At the HSE06 ΔSCF on r2SCAN+rVV10 geometries level, a surface Hf atom (bonded to 4 O, and to 2 O of the adsorbate; 0.7 Å below the adsorbate-free surface's top heavy atom) beside reacted hexafluoroacetylacetone (enol) (split into C5HF6O2 (on Hf and O) and H (on O)) on bare monoclinic HfO2(001) (coverage 0.95 per nm²) (remark: its lab check passed, but had no case like this; the surface is metastable, as it has a lower form; other products may be lower; less sure for a transition metal in a compound) shows a core-level Hf 4f7/2 binding-energy shift (relative to the substrate's own line) of -0.26 eV. According to DFT-PBEsol, a substitutional boron impurity at the nitrogen site in hexagonal gallium(III) nitride (q = -1, 1 unpaired spin) (remark: from a small supercell, whose images affect the defect strongly) has a distance from B to Ga (the 2 nearest Ga) of 1.97 Å, a stretching force constant between B and Ga (the 2 nearest Ga) of 10.4 eV/Å², a distance from B to Ga (the 3rd nearest Ga) of 1.97 Å, a stretching force constant between B and Ga (the 3rd nearest Ga) of 11.2 eV/Å², a distance from B to Ga (the 4th nearest Ga) of 2.00 Å and a stretching force constant between B and Ga (the 4th nearest Ga) of 8.5 eV/Å². According to TASK on r2SCAN+rVV10 geometries, γ-InSe (R3m) with Br on 2% of the Se sites (3.4×10²⁰ cm⁻³) (bulk layered crystal, periodic array of neutral dopants, site beside 3 In (in its layer's upper half, along z), at the undoped r2SCAN+rVV10 lattice, site symmetry 3m, no spin-orbit coupling) (remark: the same calculation in HSE06 missed its lab check; another form is close in energy, and other methods may prefer it) has a computed change in the band gap (undoped host with as many electrons in jellium) of -0.012 eV. At the DFT-PBEsol level, the band of the C-H stretch of CH3 bonded to N (the lower in wavenumber of 2 such; one mode per cell) at the reacting site after the step SiMe3(NMe2) → SiMe3* + NMe2* on adsorbate-free InAs(110) (1.6 nm² per periodic cell) (remark: not checked against measurements; the product may have lower forms) shows an infrared intensity (per cell, field normal to the surface) of 11 km/mol. According to RPBE ΔSCF on r2SCAN+rVV10 geometries, an O atom (in C4O4W; bonded to C; one of 3 alike) of the adsorbed product of the step W(CO)5* → W(CO)4* + CO* (earlier: W(CO)6 dissociates at its bond to CO) on bare Co(0001) (coverage 1.19 per nm²) (remark: its lab check passed, but had no case like this; the product may have lower forms; a charge-transfer final state, so the main line may lie higher) has a core-level O 1s binding energy (from the Fermi level, calibrated to one measured line) of 531.91 eV. At the HSE06 on r2SCAN+rVV10 geometries level, antipolar orthorhombic (Pbca) HfO2 with Ca on 3.12% of the cation sites and Mo on 3.12% of the cation sites (stress-free, one quasi-random Hf30CaMoO64 cell) (remark: not checked against measurements) shows an energy relative to the polar Pca21 phase of -12.4 meV per formula unit. At the r2SCAN ΔSCF on r2SCAN+rVV10 geometries level, an O atom (bonded to 3 W of the surface) of reacted HCOOH (split into CH2O (on W) and O (on W)) on W(110) with one threefold-site O atom per two top-layer W atoms (2×1 periodicity) (coverage = 0.88/nm2) (remark: its lab check passed, but had no case like this; other products may be lower) shows a core-level O 1s binding energy (from the Fermi level, calibrated to one measured line) of 530.31 eV. According to PBEsol on HSE06 geometries, a substitutional palladium impurity at the aluminum site in wurtzite aluminum nitride (defect charge -1, total spin 1, approximate point group Cs) has a net spin on all the Al atoms of 0.11 electrons, a net spin on all the N atoms of 0.89 electrons and a net spin on all the Pd atoms of 1.00 electrons. At the ωB97M-V//ωB97X-D3(BJ) level, the gas-phase reaction HfCpCl3 + cyclo[OSiH2OSiH2OSiH2] → Hf(OSiH2OSiH2OSiH2(cyclo[CHCHCHCHCH]))Cl3 (second reactant: a molecular model of a siloxane ring of three Si; surface modeled: silica) (remark: not checked against measurements; another of the model's groups binds in the highest saddle, which may lie too low) shows an activation enthalpy at 298 K (from separated reactants, singlet path) of 147.0 kJ/mol. According to RPBE//rev-vdW-DF2, the reaction CH3O* → CH3* + O* on Al-terminated NiAl(100) (remark: not checked against measurements) has a reaction energy (each species adsorbed separately) of -1.26 eV. According to ωB97X-D3(BJ), the gas-phase ligand exchange Ni(acac)2 + AlI3 → Ni(acac)I + Al(acac)I2 (acac: acetylacetonate) has a Ni-I distance (new bond in the first product) of 2.43 Å, a Ni-I Mayer bond order (new bond in the first product) of 1.11, a Hirshfeld charge on the Ni in the first product of 0.36 e, a Al-O distance (new bond in the second product) of 1.80 Å, a Al-O Mayer bond order (new bond in the second product) of 1.59 and a Hirshfeld charge on the Al in the second product of 0.38 e. At the DFT-HSE06 level, a substitutional phosphorus impurity at the gallium site in luzonite AlGa3As4 (P-43m, cubic) (chemically ordered alloy) shows a highest stable charge of 2 e. At the optB88-vdW//rev-vdW-DF2 level, the reaction Ni(EtCp)2* → Ni(EtCp)* + (EtCp)* on Ni/Si-terminated NiSi(010) (axes b < a < c) (remark: the same calculation in rev-vdW-DF2 missed its lab check; DFT didn't follow the whole path) shows an activation barrier from the adsorbed reactant of 1.28 eV and an energy of the transition state relative to the gas-phase reactant of -1.16 eV. According to optB88-vdW on rev-vdW-DF2 geometries, an ordered monolayer of the carboxylic acid C9H18O2 (R-COOH → RCOO* + ½ H2, R = octyl) on uncoated TiC(100) substrate (molecular coverage 3.57 nm⁻², 1 per periodic cell) (remark: not checked against measurements; noisy by about 0.05 eV) has a work function of the uncoated surface of 4.70 eV. At the r2SCAN+rVV10 level, monoclinic (P21/c) Hf0.5Zr0.5O2 with Sc on 6.25% of the cation sites and Cl on 3.12% of the anion sites (stress-free, one quasi-random Hf15Zr15Sc2O62Cl2 cell) shows a mean Born effective charge of Sc of 3.85 e, a mean Born effective charge of Hf of 5.18 e, a mean Born effective charge of Zr of 5.26 e, a mean Born effective charge of O of -2.61 e and a mean Born effective charge of Cl of -1.18 e. According to rev-vdW-DF2, Hf(MeCp)2Me(OMe) adsorbed on bare Ru(0001) (molecular adsorption, coverage 0.63 nm⁻²) (remark: partly dissociated, with a bond stretched by over 18%; at best metastable, as a reacted form is lower in r2SCAN+rVV10) has a shortest bond from adsorbate Hf to surface Ru of 2.69 Å. According to DFT-r2SCAN, a Ga atom (bonded to 4 O; 1.78 Å from the defect) at an O vacancy (charge +2; the missing O was bonded to 3 Ga; nearest metals Ga at 1.8 Å, Ga at 1.8 Å, Ga at 2.3 Å, Zn at 3.3 Å and Zn at 3.4 Å) in amorphous Ga-Zn-O with Ga:Zn = 1:1 (remark: not checked against measurements; a learned potential made the glass; includes a lasting rearrangement of the glass; without the cell's charged background, about 0.2 eV higher per unit of positive charge; with the core hole its sign may differ) has an initial-state Ga 1s binding-energy shift (relative to its element's mean in the defect-free film) of 0.75 eV and an initial-state Ga 1s binding-energy shift (relative to the same atom without the defect) of 0.41 eV. According to HISS, a •N≡Si2Ga dangling bond with an added H, near the interface of Si3N4 on polar-face Al0.25Ga0.75N (1.3 Å inside a-Si3N4, from interface 1, the metal face (0001) of Al0.25Ga0.75N against Si3N4) (remark: one site in one model; the carrier is trapped on other atoms nearby; a lower structure may be missing; a form with H as a separate proton is probably lower; not checked against measurements) has a binding energy (positive if bound) relative to a free H atom (charge 0 before and after) of 4.54 eV. According to DFT-HSE06, a carbon–hafnium defect pair (C_Si–Hf_Si) in alpha-quartz silicon dioxide (charge +1, spin 1/2, about C1 symmetry, nucleus: Si with 4 O at 1.61 to 1.62 Å, 3.94 Å from the atom with the most spin) (remark: the isotropic part lacks core polarization) has an isotropic ²⁹Si hyperfine coupling a of 1.08 MHz and an axial ²⁹Si hyperfine coupling b (A∥ = a + 2b) of -0.24 MHz. At the transition-state theory on RPBE//r2SCAN+rVV10 level, the reaction Me* → CH2* + H* (ligand's decomposition on a metal; following CH4 → Me* + H) on Al(111) clean surface (in-plane supercell area 1.10 nm²) shows a log10 of the rate constant of crossing the barrier in s⁻¹ (100 °C) of -12.1, a log10 of the rate constant of crossing the barrier in s⁻¹ (200 °C) of -7.0, a log10 of the rate constant of crossing the barrier in s⁻¹ (300 °C) of -3.6 and a log10 of the rate constant of crossing the barrier in s⁻¹ (400 °C) of -1.3. According to ωB97M-V/C-PCM//B3LYP-D4, Ga-O bond cleavage by HCl in aqueous solution in Ga(OH)2(H2O)-OIn(OH)2(H2O) (a cluster model for In, Ga, Zn or Sn oxides such as IGZO or ITO) (explicit solvation by 3 extra waters, 1 molar etchant in preassociated form, bond from metal to entering group formed first) (remark: this method missed its lab check; the change with temperature is unreliable; the metal has fewer neighbors than in many solids, so may react far more easily than its film; the metal may hold too few waters; ωB97M-V's barriers on metals are below measured ones; forms with a further bridge, which can be much lower, were left out) has a log10 of the Eyring rate per bond in s⁻¹ (80 °C, 1 mol/L of preassociated etchant) of 8.6. According to r2SCAN+rVV10, the reaction Si-O + CH3OH → Si-OCH3 + H-O of one molecule with one Si-O bond in organosilicate glass (SiCOH) with 25% of the bridging O atoms replaced by CH2 (Si32C16O48H32 supercell) (at one 1.64 Å bond picked for a low product, with the attacked Si bonded to 3 O and 1 C, and the leaving O to 2 Si at an angle of 135° to the bond, with the molecule beside it, before it reacts) (remark: the glass is a bond-switching model) has a distance from the attacked Si to the leaving O of 1.64 Å, a distance from the attacked Si to the molecule's O of 3.54 Å, a distance from the molecule's O to the transferred H of 0.97 Å and a distance from the leaving O to the transferred H of 3.70 Å. At the detailed balance with unit sticking on r2SCAN+rVV10//rev-vdW-DF2 level, CH3I adsorbed on Sc/Si-terminated ScSi(010) (axes c < a < b) (remark: the same calculation in rev-vdW-DF2 missed its lab check on binding energies) shows a log10 of the desorption rate constant in s⁻¹ (200 °C) of 5.5, a log10 of the desorption rate constant in s⁻¹ (300 °C) of 7.0 and a log10 of the desorption rate constant in s⁻¹ (400 °C) of 8.1. According to DFT-HSE06, interstitial H inside the layer in free-standing monolayer GaS (remark: such sites, shapes and spins missed their lab check) has a net spin moment (charge -1) of 0.0 μB, a distance from the H atom to its nearest neighbour, Ga (charge -1) of 1.85 Å and a Bader charge of the H atom (charge -1) of -0.53 e.